DFT results

STeW, 2D form | HISS | calculated widest band gap in the vicinity of the Fermi level 1.829 eV | calculated occupied-unoccupied gap 1.829 eV
Co2C (Pnnm) | OFR2 | electronic DOS in a window of about ±0.4 eV centered on the Fermi energy 1.050 states/eV per atom
Al₅Pt₄Rh (No. 83), neutral Nᵢ, 30-atom simulation cell | r2SCAN meta-GGA | maximum change in position of a host atom 0.491 Å
Fe₄Ni (0001) (No. 166), 10.0 Å slab | MACE-MPA-0 (machine-learned potential) | specific surface energy 2.08 J m⁻²